Simulation summary

Calculations on Mg on In's site next to Mg on In's site in bixbyite In2O3 (space group Ia-3) (charge -1, spin 1/2, on the In site with 6 O at a mean 2.18 Å and the In site with 6 O at a mean 2.19 Å, about C1 symmetry, nucleus: In with 5 O at 2.11 to 2.20 Å, 2.56 Å from the atom with the most spin) with HSE06 (remark: this charge is never the stable one; the isotropic part lacks core polarization) yield a ¹¹⁵In isotropic hyperfine constant of -223 MHz and a ¹¹⁵In dipolar hyperfine coupling T (A∥ = A$_{iso}$ + 2T) of 1.88 MHz.
With DD-PBE0 on HSE06 geometries, we obtain for Ga$_{P}$ in InP (charge -1, spin 1/2, about C1 symmetry, nucleus: In with 1 Ga at 2.53 Å and 3 P at 2.57 to 2.61 Å, 2.53 Å from the atom with the most spin) (remark: the isotropic part lacks core polarization) a ¹¹⁵In isotropic hyperfine constant of 60.6 MHz and a ¹¹⁵In dipolar hyperfine coupling T (A∥ = A$_{iso}$ + 2T) of 12.9 MHz.